formula  system  functional  remark  nearest-neighbor distance of Cd [angstrom]
one Cd interstitial in porous carbon-doped oxide (SiCOH) with a methyl-to-Si ratio of 2/3  for q = +1, averaged over cells with only the lowest-energy site of each counted  DFT (r2SCAN)  this method missed its lab check; the glass is a bond-switching model  2.49